DFT results

[HSE06 hybrid DFT] Ti4MoC4 (I4/m), (100) surface, 13.5 Å film: calculated band gap E_g = 0.00 eV
[r2SCAN meta-GGA] Cr₂W₃V₃, (010)-oriented film, film thickness ca. 8 Å, Miller indices {110} in the underlying tetragonal lattice, Ta substitution at the outermost V positions: calculated band gap E_g = 0.00 eV
[HSE06 hybrid DFT] TbCsS₂ (R3̄m, rhombohedral) (remark: doubtful: the k-points may have missed a band edge, or a crossing of bands): calculated band gap E_g = 2.98 eV
[B3LYP] Ba₃P₂O₂Se₆ (P3̄m1, trigonal): calculated band gap E_g = 2.50 eV
[HSE06 hybrid DFT] AuInAg₆ (Pmm2, orthorhombic): calculated band gap E_g = 0.00 eV
[DFT-LDA] LiNa₃H₄Se₄ (P2, monoclinic): calculated band gap E_g = 2.37 eV
[HSE06 hybrid DFT] Co₅Mn (P4/mmm, tetragonal): calculated band gap E_g = 0.00 eV
[HSE06 hybrid DFT] W₂Ta₃C₅ (Immm, orthorhombic): calculated band gap E_g = 0.00 eV